A Zn atom (bonded to 4 O at 1.94 to 2.01 Å) (the higher in coupling of 2 such) in amorphous In-Zn-O with In:Zn = 1:5 (quenched sample no. 6, free of defects) was studied in LAK on r2SCAN geometries (remark: such values missed their lab check; a learned potential made the glass; the sign means little, as η is near 1), where its quadrupole coupling C_Q of ⁶⁷Zn equals 19.2 MHz. A Zn atom (bonded to 4 O at 1.91 to 2.28 Å) in amorphous Ga-Zn-O with Ga:Zn = 1:5 (quenched sample no. 6, free of defects) was studied in LAK on r2SCAN geometries (remark: such values missed their lab check; a learned potential made the glass), where its quadrupole coupling C_Q of ⁶⁷Zn equals 30.6 MHz.